{"formula": "thermal ALD of copper on Cu(111) from Cu(1-dimethylamino-2-propoxide)2 with H2O2 as co-reactant", "case": "doses: 10 Pa for 2 s then 100 Pa for 10 s, with 5 s purges, dmap: 1-dimethylamino-2-propoxide", "xc": "a mean-field microkinetic model on optB88-vdW//rev-vdW-DF2 (worse than guessing on published processes)", "remark": "this model missed its lab check; deposition by the precursor itself is probably false at low temperatures; the precursor already loosens a ligand as it lands; the model has no sink for the precursor's carbon, so any that stays limits growth; saturation is unsure, as dense layers rebuild the surface; unlimited, CVD-like growth from an endless supply of gas, with solid C favoured", "net Cu gain per ALD cycle at a substrate temperature of 100 °C [atoms/nm²]": 58, "net Cu gain per ALD cycle at a substrate temperature of 400 °C [atoms/nm²]": 120000}